Calculated properties

Crystal & Symmetry & System & Method & E_surf [J m⁻²] \\
\hline
CaHfIrZn & F-43m & (110) surface, 4.7 Å film & PET-OMat-S (machine-learned potential) & 0.53 \\